Calculated properties

Ge(111), with one H on each top Ge atom, after adsorbing 1.6 O per nm² (1.25 nm² cell) was studied in r2SCAN+rVV10 (remark: from a provisional projection), where its average O–Ge ICOHP of added O atoms bonded to 1 Ge and 1 H equals -6.90 eV, its mean O–Ge ICOBI bond order of added O atoms bonded to 1 Ge and 1 H equals 0.80, its ⟨ICOHP⟩_O–H for added O bonded to 1 Ge and 1 H equals -9.14 eV and its mean oxygen–hydrogen bond order ICOBI for newly added oxygen bonded to 1 germanium and 1 hydrogen equals 0.81.

B on Si's site next to Se on Si's site in diamond cubic Si (Fd-3m) (charge 0, spin 1/2, about Cs symmetry) was studied in PBEsol on HSE06 geometries (remark: probably depends on the cell's size), where its integrated spin density summed over all B sites equals 0.07 electrons, its integrated spin density summed over all Se sites equals 0.04 electrons and its integrated spin density summed over all Si sites equals 0.89 electrons.

the intermediate in the aqueous cleavage of the Sn-O bond of SnF3-OSn(OH)3 (a cluster model of SnO2) by HCl (3 further explicit waters, etchant at 1 mol/L, its parts already together, a path on which the metal first binds the new group; at this point: with the bond whole and a new group other than water on the metal) was studied in B3LYP-D4/C-PCM, where its d(Sn–O) for the bond to the leaving group equals 2.111 Å, its interatomic distance between Sn and Cl in the new bond equals 2.395 Å and its ∠(new ligand–central atom–leaving group) equals 92 deg.

the short-circuited TaN(111)/Pca2_1-Hf0.5Zr0.5O2(001)/TaN(111) heterostructure with each electrode terminated by its Ta plane (8 cation planes thick, ordered alloy, rock-salt TaN strained to fit the film, abrupt single-domain model, polarization counted from cubic fluorite, with 1/2 O removed and 1/2 F added for each outermost cation at its top interface, polarized toward the top interface) was studied in PBEsol on r2SCAN+rVV10 geometries (remark: the same calculation in HSE06 missed its lab check; an electrode reconstructed), where its electron Schottky barrier height with polarization pointing away from the interface equals 0.68 eV, its electron SBH at the interface on the head side of the polarization vector equals 1.32 eV, its Schottky barrier for holes ΦBp (P away from the contact) equals 3.36 eV and its EF − EV at the interface that the polarisation points towards equals 2.73 eV.

Si_Hf–Lu_Hf in baddeleyite-type hafnium oxide (charge 0, spin 1/2, about C1 symmetry, nucleus: Hf with 7 O at 2.05 to 2.23 Å, 2.16 Å from the atom with the most spin) was studied in HSE (remark: a lower, rearranged state exists; the isotropic part lacks core polarization), where its ¹⁷⁷Hf principal hyperfine coupling constant (smallest in magnitude) equals -8.74 MHz, its principal component of A(¹⁷⁷Hf) with the second-largest magnitude equals -8.93 MHz and its ¹⁷⁷Hf A-tensor eigenvalue of largest magnitude equals -10.2 MHz.

Within DD-RSH-CAM, Pt_Ga in gallium phosphide is found to have a ZPL of the conduction-band-to-defect transition (initial charge state 0) of 1.43 eV, a relaxation energy E_rel (electron capture, initial charge 0) of 0.15 eV, an average phonon energy for electron capture in charge state 0 of 36 meV, a lower limit of the Huang-Rhys parameter for electron capture at q = 0 of 4.2, a classical barrier for electron capture by multiphonon emission at a center of charge 0 of 2.67 eV and a photoluminescence peak energy for radiative recombination of a conduction-band electron with the defect in charge state 0 of 1.28 eV.

Within rev-vdW-DF2, the ligand detachment step Pt(CH3C(O)CHC(CH2)O)(CH3COCHCOCH3)* → Pt(CH3COCHCOCH3)* + CH3C(O)CHC(CH2)O* on Pt(111) (acac: acetylacetonate) (remark: this method missed its lab check; DFT didn't follow the whole path; the saddle is mainly another motion than the bond's breaking) is found to have an intrinsic activation energy of the surface step, from the adsorbed reactant of 1.10 eV.

Within r2SCAN+rVV10, W(CO)6 adsorbed on a free monolayer of WS2 (coverage 0.72 per nm², intact) (remark: not checked against measurements) is found to have a binding energy to the surface (negative if bound) of -0.37 eV.

Zr solute at a Σ7 (111) twist boundary in fcc Cu (most stable site, solute coverage of 1 atom per 1.16 nm²) was studied in r²SCAN, where its minimum Zr-Cu distance from the solute equals 2.45 Å, its Bader charge of the Zr solute equals 1.58 e and its Voronoi atomic volume of segregated Zr equals 14.0 Å3.

Within ωB97X-D3(BJ), the transition state of the gas-phase protolysis Al(C2H5)2Cl + HCl → Al(C2H5)Cl2 + C2H6 (singlet path) is found to have an imaginary-mode wavenumber (magnitude) of 670 cm^-1 and a sum of Hirshfeld atomic charges Σq over the fragment from reactant 1 of -0.07 e.

the first intermediate in the aqueous cleavage of the Si-O bond of Si(CH3)2(OH)-OSi(OH)3 (a cluster model of a low-k organosilicate) by HF with H3PO4 (3 further explicit waters, etchant at 1 mol/L, its parts already together, associative path; at this point: adduct) was studied in B3LYP-D4/C-PCM, where its d(Si–O) for the bond to the leaving group equals 1.672 Å, its interatomic distance between Si and F in the new bond equals 1.746 Å and its ∠(new ligand–central atom–leaving group) equals 92 deg.

Within r²SCAN, a Zn atom (bonded to 5 O; 3.78 Å from the defect) (the higher in shift of 2 such) at an O vacancy with one H 2.8 Å away (charge -1; as H on metal; the missing O was bonded to 2 In, 1 Ga and 1 Zn; the metals nearest to the vacant site are In at 1.5 Å, In at 2.1 Å, Zn at 2.2 Å, Ga at 2.2 Å and Ga at 3.4 Å) in amorphous 3:1:2 indium-gallium-zinc oxide (remark: not checked against measurements; a learned potential made the glass; metals trap two of the electrons, and in HSE06 such forms are almost never as stable as charge +1; without the cell's charged background, about 0.2 eV higher per unit of positive charge; with the core hole its sign may differ) is found to have a Zn 1s binding energy shift in the initial-state approximation, relative to the Zn mean in the pristine film of 0.02 eV and a Zn 1s BE shift (initial state only, same atom, defective minus pristine) of -0.13 eV.

O vacancy with added N near the amorphous HfO2/amorphous InGa3Zn2O8 interface (1.4 Å from interface 1 on the amorphous InGa3Zn2O8 side) was studied in HISS (remark: one site in one model; includes a wider rearrangement of the stack; not checked against measurements), where its binding energy of N relative to a free N atom (positive if bound), charge state +1 before and after binding equals 3.76 eV, its binding energy of N relative to a free N atom (positive if bound), charge state 0 before and after binding equals 2.34 eV and its nitrogen binding energy (positive when bound, relative to the free atom) for EF at the bottom of the conduction band of amorphous InGa3Zn2O8 equals 3.42 eV.

Within PBEsol on r2SCAN geometries, La substituted at the Ti position in non-crystalline TiN (site average) (remark: not checked against measurements; a learned potential made the glass; some hops differ from the host atom's; sites were chosen for an easy hop of the host's atom) is found to have an impurity–vacancy binding energy with a neighboring V_Ti (positive values mean attraction) of 1.24 eV and a vacancy-hop activation energy relative to Ti self-diffusion (migration barrier difference minus binding energy) of -1.95 eV.

Within rev-vdW-DF2, Hf(N(CH3)2)4(g) + 4 SiH2I2(g) → HfSi2(s) + 2 SiI4↑ + 4 CH3NCH2↑ + 6 H2↑ (remark: this method missed its lab check, putting depositions too far uphill) is found to have a reaction energy without zero-point or thermal corrections of 4.58 eV, a reaction free energy at 200 °C with each gas at 1 bar of -0.13 eV, a reaction free energy at 300 °C with each gas at 1 bar of -0.95 eV and a reaction free energy at 400 °C with each gas at 1 bar of -1.77 eV.

An O atom (bonded to 1 Ga and 3 Zn at 1.89 to 2.00 Å) in amorphous 1:1:4 indium-gallium-zinc oxide (pristine, quenched model 6) was studied in r²SCAN (remark: such values missed their lab check; a learned potential made the glass), where its ¹⁷O NMR quadrupolar coupling parameter C_Q equals -2.34 MHz and its EFG tensor asymmetry equals 0.22.

Within PBE0-D3(BJ)//ωB97X-D3(BJ), the gas-phase dissociative ionization e⁻ + Cr(CO)4(NMe3) → Cr(CO)3(NMe3) + CO⁺ + 2 e⁻ (remark: not checked against measurements) is found to have a thermodynamic threshold (T = 0 K) of 15.50 eV.

The reaction Si-Si + CH3OH → Si-OCH3 + H-Si of one molecule with one Si-Si bond in hydrogenated a-Si containing 10 atomic percent hydrogen (represented by H12Si108) (minimum from a search over such bonds) was studied in r2SCAN+rVV10 (remark: this method missed its lab check on reaction energies; a learned potential made the glass; some cells of the glass have a lower form; includes a settling of the glass itself), where its overall reaction energy from the free gas molecule and guest-free glass to the product (negative if downhill) equals -2.04 eV.

Within a collision-limit estimate on PBE0-D3(BJ), the gas-phase reaction ZrCp(OH)3 → ZrCp(OH)2 + OH (remark: not checked against measurements) is found to have a log10 of an upper bound on the high-pressure rate constant in s⁻¹ at 200 °C of -34.8, a log10 of an upper bound on the high-pressure rate constant in s⁻¹ at 300 °C of -25.8 and a log10 of an upper bound on the high-pressure rate constant in s⁻¹ at 400 °C of -19.4.

an extra Ir atom in organosilicate glass (SiCOH) with one methyl group to three Si (Fermi energy at midgap) was studied in PBEsol on r2SCAN geometries (remark: not checked against measurements; the glass is a bond-switching model), where its charge state with the lowest formation energy equals 0.00 e.

Within rev-vdW-DF2, CH3CH2I(ad) on an Ir(111) slab preloaded with 3.1 acac ligands per nm² (1.61 nm² cell, acac: acetylacetonate) (remark: this method missed its lab check on clean surfaces; the layer has a lower arrangement that the search missed; the search may have missed a lower arrangement of the layer) is found to have a ΔE_ads (negative for stable adsorption) of -0.38 eV.

An O atom (bonded to 2 Ga and 1 Zn; 2.56 Å from the defect) at an O vacancy (charge 0; the missing O was bonded to 1 Ga and 3 Zn; nearest metals Ga at 1.6 Å, Zn at 1.7 Å, Zn at 2.6 Å, Zn at 2.8 Å and Ga at 3.2 Å) in a-GaZnO (Ga:Zn = 1:5) was studied in r²SCAN (remark: such values missed their lab check; a learned potential made the glass), where its ¹⁷O NMR quadrupolar coupling parameter C_Q equals 4.51 MHz and its EFG tensor asymmetry equals 0.72.

An ordered monolayer of the carboxylic acid C5H10O2 (R-COOH → RCOO* + ½ H2, R = butyl) on pristine (111) facet of Rh (4.6 × 10¹⁴ molecules/cm², 2 per cell) was studied in rev-vdW-DF2 (remark: not checked against measurements), where its reaction energy per molecule relative to the uncoated surface and gas-phase molecules (negative = favorable) equals -1.15 eV, its ΔE_rxn per unit area (vs uncoated surface + gas, negative if exothermic) equals -5.3 eV/nm² and its work function Φ of the uncoated substrate equals 5.46 eV.

The band of the antisymmetric deformation of CH3 bonded to O (2 modes per cell) at the reacting site before the step OMe* → O* + CH3* (earlier: OMe is adsorbed alone) on pristine Ru(0001) slab (cell area 1.0 nm²) was studied in r2SCAN+rVV10 (remark: such values missed their lab check in r2SCAN+rVV10), where its harmonic band position averaged over modes with intensities as weights equals 1464 cm^-1 and its harmonic frequency with H replaced by D equals 1058 cm^-1.

Within transition-state theory on RPBE//r2SCAN+rVV10, the reaction SiH2(g) + H* → SiH3* (insertion in a surface bond) at a surface N atom on H-passivated InN(000-1) (fractional H surface coverage 0.75, slab supercell with 1.30 nm² surface area per side) (remark: not checked against measurements; a higher saddle may lie on the way; a lower path may exist) is found to have a log10 k (s⁻¹) for barrier crossing from the adsorbed state, 400 °C of -12.0, a log10 k (s⁻¹) for barrier crossing from the adsorbed state, 550 °C of -7.3 and a log10 k (s⁻¹) for barrier crossing from the adsorbed state, 700 °C of -4.0.

Mg_Ga–Li_Ga in gallium nitride (minimum-energy configuration at every charge state) was studied in r²SCAN (remark: the pair may not be bound; not checked against measurements), where its ε(-/2-) − Ev equals 0.66 eV, its d(ET − EV)/dp, -1/-2 level equals 1 meV/GPa and its d(EC − ET)/dp, -1/-2 level equals 35 meV/GPa.

Cr on Ru's site in RuTi (Pm-3m) (rich limits set by the pure elements or spontaneous vacancies, ignoring other compounds) was studied in r²SCAN (remark: not checked against measurements), where its dissolution energy of Cr from bulk Cr (Ru-rich) equals 1.61 eV and its dissolution energy of Cr from bulk Cr (Ti-rich) equals -0.08 eV.

the gas-phase dissociation Mg(NEtMe)2 → Mg(NEtMe) + NEtMe was studied in B2GP-PLYP-D3(BJ)//ωB97X-D3(BJ) (remark: not checked against measurements), where its bond dissociation energy at 0 K equals 2.97 eV.

Within DD-PBE0 on HSE06 geometries, As on Ga's site next to O on As's site in zinc-blende GaAs (F-43m) (charge 0, spin 1/2, about C3v symmetry, nucleus: As with 3 As at 2.49 Å, part of the defect and with the most spin) (remark: this charge is never the stable one; the cell is far too small for this state; the isotropic part lacks core polarization) is found to have an isotropic part of the ⁷⁵As hyperfine interaction of 553 MHz and a ⁷⁵As anisotropic hyperfine constant b (A∥ = a + 2b) of 15.3 MHz.

Within HISS, an O vacancy near the SiO2/strained-Si0.75Ge0.25(001) interface, strain set by Si (5.7 Å into the amorphous SiO2 from interface 1, total charge 0, reaction: Si-Si + HCl → Si-Cl + H-Si) (remark: one path at one site in one model; an end point may not be fully relaxed; may include a change elsewhere in the stack; the reactants have a lower arrangement; not checked against measurements) is found to have an EIS − E(site⁰) − E(HCl, gas) of 0.25 eV.

a vacuum-separated Hf0.5Zr0.5O2 (010) slab containing 2 cation planes and constructed from the non-centrosymmetric orthorhombic structure (space group Pca2_1) (polarized along c, alternating planes of hafnium and zirconium, 2 oxygen per 27 Å² of each face exchanged for 2 fluorine apiece) was studied in HSE06 on r2SCAN+rVV10 geometries (remark: not checked against measurements; the bare film is only metastable; it may have no barrier to the lower form; only metastable), where its Δ(E_vac − E_VBM) relative to the bare film (bulk VBM, mean of the two faces) equals 2.84 eV.

The reaction O-H* + O-Hf(NMe2)3* → (O)2Hf(NMe2)2* + HNMe2 (later ligand exchange; following O-H* + Hf(NMe2)4 → O-Hf(NMe2)3* + HNMe2; the grafted Hf is bonded to one O and one OH of the surface) on amorphous Ta2O5 with 4.7 OH/nm² (1.27 nm² surface cell) was studied in HSE06-D3(BJ)//r2SCAN+rVV10 (remark: r2SCAN+rVV10 missed its lab check on barriers; one patch of a glass that a learned potential made; the path ends above the lowest product, and the step's own rise may be far lower; the starting surface has a lower form), where its overall energy barrier including desorption (largest rise from any state to a later one) equals 1.83 eV.